DFT results

At the GGA-PBE level, rhombohedral S₈Sn₃Zr (R3̄m, rhombohedral) shows a lattice constant a of 7.465 Å, a lattice constant c of 18.24 Å, a density of 3.984 g/cm³, a mean distance to the nearest neighbour of 2.599 Å, a shortest distance from S to its first shell of neighbours of 2.597 Å and a longest distance from S to its first shell of neighbours of 2.606 Å.